Calculated properties

* silver copper sulfide (AgCuS) (space group Pnma, orthorhombic), (1 0 0)-oriented surface, 4.0 Å thick: DFT-PBEsol EA 3.30 eV
* B2 C2 Mg1 (space group Pnnm, orthorhombic), (0 0 1)-oriented surface, 8.3 Å thick: DFT-PBEsol EA 3.77 eV
* cesium nonachlorodibismuthate (Cs<sub>3</sub>Bi<sub>2</sub>Cl<sub>9</sub>) (space group P321, trigonal), (0001)-oriented surface, 9.4 Å thick: N12-SX EA 2.69 eV
* BaGaTaO5 (space group C2/c), (010) surface, 9.4 Å film: DFT (r2SCAN) EA 3.69 eV
* Ge3 Se4 (space group C2/m, monoclinic), (0 1 0)-oriented surface, 7.4 Å thick: hybrid DFT (HSE06) (remark: doubtful: this k-mesh is coarse for a metal) EA 4.54 eV
* ordered InP<sub>0.8</sub>As<sub>0.2</sub> (space group I-4, tetragonal), (1 0 0)-oriented surface, 14.0 Å thick: DFT (r2SCAN) EA 3.53 eV
* Cr1 F6 La1 (space group Fm-3m, cubic), (0 0 1)-oriented surface, 12.6 Å thick: DFT-PBEsol EA 4.25 eV
* ordered In<sub>0.6</sub>Al<sub>0.4</sub>P<sub>0.2</sub>As<sub>0.8</sub> (space group Imm2, orthorhombic), (1 0 0)-oriented surface, 6.2 Å thick: hybrid DFT (HSE06) EA 4.60 eV
* ordered PtS<sub>0.5</sub>Se<sub>1.5</sub> (space group Cm, monoclinic), two-dimensional structure, number of layers: 2: DFT (r2SCAN) (remark: doubtful) EA 4.93 eV
* KTlSe2 (space group I4/mcm), (101) surface, 13.2 Å film: r²SCAN+D3(BJ)-ATM EA 3.68 eV
* HgZnTe2 (space group I-42d), (110) surface, 11.1 Å film: HSE12s EA 3.78 eV
* As1 Ca1 Li1, film with its surfaces parallel to the (001) planes, ≈8 Å thick, Ca → Cd substitution at the outermost Ca sites: SOGGA EA 3.08 eV
* Mg1 Pb2 S1 Se2 (space group P3m1, trigonal), (11-20)-oriented surface, 6.1 Å thick: hybrid DFT (HSE06) EA 3.61 eV
* F3 In1 Tl1 (space group C2/m, monoclinic), (1 1 0)-oriented surface, 8.4 Å thick: hybrid DFT (HSE06) EA 2.79 eV
* Mg2 O4 Zr1 (space group C2/m, monoclinic), (0 1 0)-oriented surface, 5.0 Å thick: optB86b-vdW EA 3.27 eV
* BeZnSe2, (010) film, about 8 Å thick ({110} on the underlying cubic axes): LDA+SOC EA 3.38 eV
* F3 Pb1, film with its surfaces parallel to the (001) planes, thickness t ≈ 9 Å: DFT-PBEsol EA 6.00 eV
* I4 Mo1 O1 Tl1 (space group C2, monoclinic), two-dimensional structure, number of layers: 2: rVV10 (remark: not the ground state) EA 5.38 eV
* ordered AgBS<sub>0.5</sub>Se<sub>1.5</sub> (space group C2, monoclinic), (1 0 0)-oriented surface, 4.5 Å thick: vdW-DF-cx EA 4.25 eV
* cesium manganese bromide (CsMnBr<sub>3</sub>) (space group P6<sub>3</sub>/mmc, hexagonal), (10-10)-oriented surface, 19.6 Å thick: DFT (r2SCAN) (remark: not the ground state) EA 2.70 eV
* Ca1 Cl1 O1 (space group C2/m, monoclinic), two-dimensional structure, number of layers: 3: HISS EA 2.96 eV
* SbTeCl (space group P3m1), sheet, 1 layer: HISS+SOC (remark: doubtful) EA 5.28 eV
* hexagonal gadolinium oxysulfide (space group P-3m1, trigonal), (11-20)-oriented surface, 5.7 Å thick: DFT-PBEsol EA 2.49 eV
* TiMn2O6 (space group P-31m), (10-10) surface, 8.3 Å film: hybrid DFT (HSE06) (remark: not the ground state) EA 5.30 eV
* MgZnO2 (space group Pmma), (100) surface, 14.8 Å film: vdW-DF2 EA 3.25 eV
* Al1 Bi1 Ca2 O6 (space group P2<sub>1</sub>/c, monoclinic), (0 1 0)-oriented surface, 5.6 Å thick: r²SCAN+D3(BJ)-ATM EA 4.03 eV
* Ag1 Ba2 Li1 P2 (space group P-6m2, hexagonal), (11-20)-oriented surface, 6.7 Å thick: rev-vdW-DF2 EA 2.61 eV
* As1 I6 Mn1 Tl1 (space group P312, trigonal), (11-20)-oriented surface, 11.0 Å thick: GAM EA 4.01 eV
* Ca2 O6 Pb1 Sn1 (space group P2<sub>1</sub>/c, monoclinic), (0 1 0)-oriented surface, 11.6 Å thick: DFT-PBEsol EA 5.23 eV
* Br1 Co1 Se1 (space group C2/m, monoclinic), two-dimensional structure, number of layers: 4: r²SCAN+rVV10 EA 4.75 eV
* PdSeICl (space group P-1), sheet, 1 layer: HSEsol EA 4.48 eV
* GdAlO3 perovskite (space group Pnma), (100) surface, 10.6 Å film: hybrid DFT (HSE06) EA 2.34 eV